compound & space group & system & functional & result \\
\hline
Ti3VIn2 & P4/mmm & at 10 GPa & HISS+SOC & density of states within about 0.2 eV of the Fermi level 0.303 states/eV per atom \\
TaW2Ti & Pm & - & EAM (force field) & shear modulus (Hill average) 93.48 GPa; Young's modulus (Hill average) 242.9 GPa; Poisson's ratio (Hill average) 0.299; longitudinal speed of sound in a polycrystal 4.711 km/s; transverse speed of sound in a polycrystal 2.522 km/s; elastic Debye temperature 327.1 K \\